{"formula": "ZnCoRe2", "sg": "P4mm", "xc": "PET-OMat-S (machine-learned potential)", "C44 [GPa]": 119.8, "isotropic Poisson ratio (VRH)": 0.336, "polycrystalline longitudinal elastic wave velocity v_l [km/s]": 4.588, "polycrystalline transverse sound velocity [km/s]": 2.280, "θ_D from the mean sound velocity [K]": 318.5}
{"formula": "Hg3Mn5S8", "sg": "P3m1", "xc": "PET-OMat-S (machine-learned potential)", "remark": "not the ground state", "C44 [GPa]": 14.73, "isotropic Poisson ratio (VRH)": 0.367, "polycrystalline longitudinal elastic wave velocity v_l [km/s]": 4.003, "polycrystalline transverse sound velocity [km/s]": 1.835, "θ_D from the mean sound velocity [K]": 213.3}